Calculated properties

formula	space group	functional	DOS at the Fermi level [per eV per atom]
MnRh4	I4/m	r2SCAN meta-GGA	1.15
Ni2VTeSe2	P21/m	r²SCAN+rVV10	0.47
Sr$_2$Zn$_3$InAl$_4$	#115	r2SCAN meta-GGA	0.32
cubic niobium nitride	-	r2SCAN meta-GGA	0.43